DFT results

compound, method, remark, base-10 logarithm of the high-pressure limiting rate constant (in s⁻¹) at 200 °C, base-10 logarithm of the high-pressure limiting rate constant (in s⁻¹) at 300 °C, base-10 logarithm of the high-pressure limiting rate constant (in s⁻¹) at 400 °C
gas-phase reaction InH2(NiPr2) → InH2(NHiPr) + propene, transition-state theory on CCSD(T)//PBE0-D3(BJ), not checked against measurements, -15.9, -10.8, -7.1
gas-phase reaction ZnH(NiPr2) → ZnH(NHiPr) + propene, transition-state theory on ωB97M-V//PBE0-D3(BJ), not checked against measurements, -16.0, -10.8, -7.2
gas-phase reaction BMe2(OiPr) → BMe2(OH) + propene, transition-state theory on ωB97M-V//PBE0-D3(BJ), not checked against measurements, -14.6, -9.6, -6.1
gas-phase reaction RhHBr2 → RhBr + HBr, transition-state theory on ωB97M-V//PBE0-D3(BJ), "not checked against measurements; the saddle lies below the separated products; unsure, as CCSD(T) disagrees; the functionals disagree widely; a ground state's spin is unsure; spin-orbit coupling is treated only roughly; spin-contaminated; the program warned about an electronic state; the products need a change of spin", 4.1, 5.7, 6.9